DFT results

free-standing Hf₀.₅Zr₀.₅O₂ slab (parent phase: monoclinic P21/c, orientation: (1̄11), cation layers: 6), In-doped on Hf sites, 2 In and 1 O vacancy per 44 Å² cell, Hf and Zr alternating by plane, bare, dopants in the second cation layer by r²SCAN on r²SCAN+rVV10 geometries (remark: the same calculation in r2SCAN+rVV10 missed its lab check; includes a move of the O vacancy to the surface) → In segregation energy relative to the film center, negative when favorable -0.272 eV per In
free-standing ZrO₂ slab (parent phase: monoclinic P21/c, orientation: (001), cation layers: 6), 2×1 cell, bare, 2 In on Zr sites and 1 O vacancy per 54 Å² cell, dopants in the outermost cation layer by LDA on r²SCAN+rVV10 geometries (remark: the same calculation in r2SCAN+rVV10 missed its lab check; the doped film is only metastable with the dopants in the middle) → In segregation energy relative to the film center, negative when favorable -0.796 eV per In